Computed values

At the GGA-PBEsol level, trigonal ordered Ba₀.₅Ca₀.₅CuSi [#164] shows a C33 of 72.98 GPa, a C44 of 33.19 GPa, a ν_VRH of 0.297, a longitudinal sound velocity vl (polycrystalline) of 4.688 km s⁻¹, a speed of sound (shear waves, polycrystal) of 2.518 km s⁻¹ and a Debye temperature from elastic constants of 299.2 K.
According to GGA-PBEsol, Pt7Cu2 [P-31m] has a C33 of 397.3 GPa, a C44 of 63.53 GPa, a ν_VRH of 0.351, a longitudinal sound velocity vl (polycrystalline) of 4.438 km s⁻¹, a speed of sound (shear waves, polycrystal) of 2.128 km s⁻¹ and a Debye temperature from elastic constants of 293.3 K.
According to GGA-PBEsol, tetragonal Ti₂CrIr [#123] has a C33 of 386.4 GPa, a C44 of 93.18 GPa and a ν_VRH of 0.299.
At the GGA-PBEsol level, tetragonal Hf₄FeSi [#124] shows a C33 of 160.2 GPa, a C44 of 38.69 GPa, a ν_VRH of 0.360, a longitudinal sound velocity vl (polycrystalline) of 3.904 km s⁻¹, a speed of sound (shear waves, polycrystal) of 1.824 km s⁻¹ and a Debye temperature from elastic constants of 233.4 K.